Calculated properties

crystal; symmetry; system; method; remark; substitutional energy [eV]
Ba2MnO4; I4/mmm; Pb substituting for Ba, 1 in 10; hybrid DFT (HSE06); not the ground state; 3.88
Mg5PdAl; P4/mmm; Cu dopant on a Mg site (14-fold site), 1 out of 20; SevenNet-l3i5 (machine-learned potential); -; 0.25
Ti2GaC MAX phase; P63/mmc; N substituting for C, 1 in 8; PET-OMat-S (machine-learned potential); -; -1.88
CsRbCd2Sb2; P4mm; Na dopant on a Cd site, 1 out of 8; vdW-DF2; doubtful: it includes the strain energy of another functional's geometry; -0.66